Calculated properties

[DFT (PBEsol)] Cs2MnI6 [#225]: VRH shear modulus G = 5.30 GPa, E_Hill = 13.83 GPa, elastic tensor component C11 = 15.38 GPa, elastic tensor component C12 = 9.91 GPa, elastic tensor component C44 = 8.24 GPa, highest spin magnetic moment among all atomic sites = 3.256 μ_B
[PET-MAD-S 1.6 (machine-learned potential)] In4Al2N3As3 [#156]: VRH shear modulus G = 30.64 GPa, E_Hill = 82.35 GPa, elastic tensor component C11 = 118.0 GPa, elastic tensor component C12 = 67.22 GPa, elastic tensor component C13 = 64.23 GPa, elastic tensor component C33 = 173.6 GPa